First-principles data

At the DFT-r2SCAN level, a sheet of NbWTe3S shows a unit-cell parameter a of 7.059 Å, a cell length b of 12.26 Å, a mean NN distance of 2.596 Å and a z_max − z_min of the atomic positions of 3.907 Å.